DFT results

| Compound | Symmetry | Functional | Volume [A^3/atom] |
|---|---|---|---|
| Zn₃Rh₂MgSi₂ | P3m1 | r2SCAN | 14.9 |